At the r²SCAN+rVV10 level, an Al atom (in C4H10AlO; bonded to O and C, and to 2 Ir of the surface) of the adsorbed product of the step AlMe2(OiPr) → AlMe(OiPr)* + Me* on Ir(111) (clean surface) (surface coverage 0.98 nm⁻²) (remark: the product may have lower forms) shows an aluminum–oxygen bond length of 1.80 Å, an aluminum–carbon bond length of 1.95 Å, a length of the shortest bond from aluminum to surface iridium of 2.51 Å, a largest Al(adsorbate)–Ir(surface) bond distance of 2.54 Å and a height above the topmost non-hydrogen atom of the adsorbate-free surface of 2.1 Å.